Computed values

formula  symmetry  theory  result
C28H34N4O4  P-1  r2SCAN+rVV10  nearest neighbours (C–H) 1.08 Å; nearest neighbours (C–N) 1.30 Å; nearest neighbours (C–O) 1.35 Å; nearest neighbours (C–C) 1.38 Å
GaH<sub>2</sub>Cl<sub>3</sub>  Cmcm, No. 63  r2SCAN+rVV10  distance to the next valence band 0.00 eV
SrMn2Cl6  P-31m  r2SCAN+U+rVV10  volume 25.5 Å³ per atom
Sr<sub>2</sub>AgIrO<sub>6</sub>  P-1, No. 2  r2SCAN shifted to the HSE06 gap  refractive index at 589 nm (at 23° from c) 2.76; refractive index at 589 nm (at 42° from a) 2.88; refractive index at 589 nm (at 28° from b) 2.97
C<sub>10</sub>H<sub>16</sub>Cu<sub>3</sub>N<sub>10</sub>Zn  P-1, No. 2  r2SCAN+rVV10  magnetisation 0.028 T
ScCu<sub>4</sub>Zn<sub>2</sub>  I4/mmm, No. 139  r²SCAN  wavelength (dip in reflectance) 440 nm; reflectance (dip in reflectance) 45 %
YZr<sub>2</sub>InN  P4/mmm, No. 123  r²SCAN  electrons per atom (filled shells, In 5p) 2.4; band centre from the Fermi level (filled shells, In 5p) -2.37 eV; electrons per atom (filled shells, N 2p) 4.1; band centre from the Fermi level (filled shells, N 2p) -4.79 eV
Cs<sub>2</sub>NaSbS<sub>4</sub>  Fddd, No. 70  r2SCAN+rVV10  energy above hull 80 meV/atom; cohesive energy 3.22 eV/atom; density 3.27 g/cm³; formation energy with spin-orbit coupling -0.989 eV/atom
YScRh<sub>2</sub>  P4/mmm, No. 123  r²SCAN  energy of formation -0.95 eV per atom
Ag<sub>3</sub>AsSe<sub>4</sub>  P-43m, No. 215  r2SCAN+rVV10  bulk modulus 55 GPa
SnPo  R3m, No. 160  r2SCAN+rVV10 shifted to the HSE06 gap  refractive index at long wavelengths 8.22; electronic permittivity 67.6; refractive index at 589 nm 2.95; birefringence at long wavelengths 0.124; birefringence at 589 nm 0.463; onset of direct absorption at 1 per μm 0.22 eV
RbMnNpO<sub>6</sub>  P312, No. 149  r2SCAN+U  magnetisation 0.23 T